Calculated properties

formula	space group	case	functional	remark	result
isolated Mn⁰–Cs⁰ atom pair	-	lowest-energy state found, μ > 0 for Cs(δ+) polarity	scalar-relativistic r²SCAN	-	dipole moment (0.7 Å apart) 0.81 D; dipole moment (0.8 Å apart) 2.74 D; dipole moment (0.9 Å apart) 1.23 D; dipole moment (1 Å apart) 1.25 D; dipole moment (1.1 Å apart) 1.31 D; dipole moment (1.2 Å apart) 0.10 D
the reaction CH2N* → CH2* + N* on Si-terminated CoSi2(111)	-	-	r²SCAN+rVV10//rev-vdW-DF2	the same calculation in rev-vdW-DF2 missed its lab check	activation barrier from the adsorbed reactant 1.93 eV
indium gallium zinc oxide	P2/m, No. 10	N interstitial (N_i), Ga and Zn ordered in rows, charge +1, spin 1, about Cs symmetry, nucleus: N with 1 O at 1.24 Å and 2 In at 2.26 Å, part of the defect and with the most spin	PBEsol on HSE06 geometries	this charge is never the stable one	isotropic ¹⁴N hyperfine coupling a 14.8 MHz; axial ¹⁴N hyperfine coupling b (A∥ = a + 2b) -15.2 MHz; quadrupole coupling eQVzz/h of ¹⁴N 1.71 MHz; net spin on the atom (in its Voronoi cell) 1.091 electrons
In-Ga-Zn oxide (amorphous, 1:4:1 metal atomic ratio)	-	Ga atom (bonded to 4 O; 3.35 Å from the defect) at an O vacancy holding two H (charge 0; as two H on metals; the missing O was bonded to 1 In and 2 Ga; nearest metals Ga at 2.1 Å, Ga at 2.4 Å, In at 2.5 Å, Ga at 2.9 Å and Ga at 3.3 Å)	r2SCAN	such values missed their lab check; a learned potential made the glass; the sign means little, as η is near 1	quadrupole coupling C_Q of ⁷¹Ga -17.9 MHz; field-gradient asymmetry η 0.99